First-principles data

gas-phase proton-transfer reaction WBr2F3 + HF → WBrF4 + HBr; ωB97X-D3(BJ); W-F distance (new bond in the first product): 1.89 Å; W-F Mayer bond order (new bond in the first product): 0.97; Hirshfeld charge on the W in the first product: 0.80 e; H-Br distance (new bond in the second product): 1.42 Å; H-Br Mayer bond order (new bond in the second product): 0.99